First-principles data

crystal & space group & case & method & remark & result \\
\hline
a bilayer of WSiGeN4 (N-Ge-N-W-N-Si-N from the bottom) on WSi2N4 sliding from AbBcBbA BaAcAaB to AbBcBbA CbBaBbC stacking & - & sites lettered from the bottom, anions in capitals, strained to a common lattice & optB86b-vdW & not checked against measurements & lattice constant 2.932 Å; change in the electrostatic potential step (vacuum above minus below) -88.5 mV; switchable 2D polarization (half the magnitude of the change in the vertical dipole per area) 0.392 pC/m; peak interlayer shear stress (out of AbBcBbA BaAcAaB stacking) 1045 MPa \\
ordered ZnSe0.25S0.75 & P-43m, no. 215 & B_Se, an ordered alloy & HSE06 & a further charge may be stable & lowest stable charge -2 e \\